{"formula": "Ru(C6H6)(chd) adsorbed on Al-terminated RuAl(100) precovered with 1.2 chd per nm²", "case": "1.61 nm² cell, chd: 1,3-cyclohexadiene", "xc": "optB88-vdW//rev-vdW-DF2", "remark": "the same calculation in rev-vdW-DF2 missed its lab check on clean surfaces", "adsorption energy (negative values indicate binding) [eV]": -0.94, "change in adsorption energy relative to the clean surface (positive = weaker binding) [eV]": -0.19}
{"formula": "Al/Ir(100), single adatom at a close-packed step", "xc": "r²SCAN+rVV10", "E(step foot) − E(terrace) [eV]": -0.225}
{"formula": "SnS-type monolayer SiGeSe₂ with Si and Se in the upper half and Ge and Se in the lower half", "case": "uniform ferroelectric switching at fixed lattice constants, s = path length over every atom", "xc": "r²SCAN+rVV10", "remark": "not checked against measurements; the gap closes away from the polar form, so it's sensitive to the k-mesh", "energy at reaction coordinate s = 0.23 Å with respect to the initial structure [meV per 4-atom cell]": 78.2, "energy at reaction coordinate s = 0.55 Å with respect to the initial structure [meV per 4-atom cell]": 490.9, "energy at reaction coordinate s = 0.85 Å with respect to the initial structure [meV per 4-atom cell]": 434.1, "energy at reaction coordinate s = 1.13 Å with respect to the initial structure [meV per 4-atom cell]": 319.0, "energy at reaction coordinate s = 1.39 Å with respect to the initial structure [meV per 4-atom cell]": 450.1, "energy at reaction coordinate s = 1.74 Å with respect to the initial structure [meV per 4-atom cell]": 686.6}
{"formula": "hexamethyldisilazane (HMDS) adsorbed on the bare Ti(0001) surface", "case": "associative (non-dissociative) adsorption at 0.84 nm⁻²", "xc": "vdW-DF2", "remark": "the same calculation in r2SCAN+rVV10 missed its lab check; at best metastable, as a reacted form is lower in r2SCAN+rVV10", "E_ads (negative for stable adsorption) [eV]": -0.50}
{"formula": "amorphous Ga-Zn-O with Ga:Zn = 2:1", "case": "Ga atom (bonded to 4 O; 2.91 Å from the defect) at interstitial H (charge -1; as H on metal; nearest metals Zn at 1.6 Å, Ga at 1.8 Å, Ga at 2.9 Å, Zn at 3.1 Å and Zn at 3.2 Å)", "xc": "LAK on r²SCAN geometries", "remark": "such values missed their lab check; a learned potential made the glass; usually not the lowest form at this charge", "⁷¹Ga quadrupolar coupling constant C_Q [MHz]": -21.0}
{"formula": "amorphous InGa₃Zn₂O₈ capped with amorphous Al₂O₃", "case": "O atom (bonded to 1 Ga at 1.95 Å, 1 W at 1.96 Å and 1 Zn at 2.00 Å; bonded to the added W; 1.6 Å into the amorphous InGa3Zn2O8 from the interface) at W on Ga's site with added H (charge +4; 2.5 Å into the amorphous InGa3Zn2O8 from the interface) in a stack", "xc": "PBEsol ΔSCF on HSE06 geometries", "remark": "atoms' shifts narrowly missed their lab check; one small model of the interface; includes a wider rearrangement of the stack; an unsure alignment; a lower structure may be missing", "ΔE_B(O 1s) referenced to the average line position inside the a-InGa₃Zn₂O₈ layer without the defect [eV]": 0.58, "initial-state contribution to the O 1s core-level shift relative to the mean line position inside defect-free amorphous InGa₃Zn₂O₈ [eV]": 0.64, "final-state relaxation component of the oxygen 1s photoemission shift from the average line inside the amorphous InGa₃Zn₂O₈ before the defect is introduced [eV]": -0.06}
{"formula": "2H-molybdenum disulfide", "sg": "No. 194", "case": "(W_Mo–C_S) defect complex, 2H polytype, at the measured lattice, charge 0, Cs symmetry, local vibrational mode: the highest of 3, mainly a stretch of W-C", "xc": "HSE06 hybrid DFT", "harm. freq. [cm^-1]": 663}
{"formula": "diamond-cubic germanium", "sg": "No. 227", "case": "(S_Ge–In_Ge) defect complex, most stable configuration of each charge state", "xc": "DD-r²SCAN", "algebraically smallest eigenvalue of P_ij, the elastic dipole tensor, in the 0 charge state (positive if the crystal expands) [eV]": 2.2, "middle principal value of the elastic dipole tensor P_ij at q = 0 (positive = expands the crystal) [eV]": 8.8, "highest principal component of the elastic dipole tensor, P_max (charge state 0, positive for expansion of the host) [eV]": 8.8}